TaSe2, nanosheet by HSEsol -> E_vac − EF 4.77 eV